Calculated properties

formula & symmetry & case & method & result \\
\hline
BeHgS$_{2}$ (010) & No. 31 & 15.3-Å-thick slab & TM & electron affinity (EA) 4.06 eV \\
Ga$_{2}$NbV$_{2}$ (001) & No. 12 & 9.7-Å-thick slab & PBEsol & net magnetic moment μ 0.23 Bohr magnetons per atom \\
CGeSiSn & No. 6 & - & r2SCAN & DOS near E$_{F}$ (about ±0.4 eV) 0.138 states/eV per atom \\
Ga$_{2}$HfY$_{2}$ & - & (100) surface slab, ~14 Å thick, indexed on the ordered crystal's axes, outermost Ga replaced by In & PBEsol & electron work function 3.54 eV \\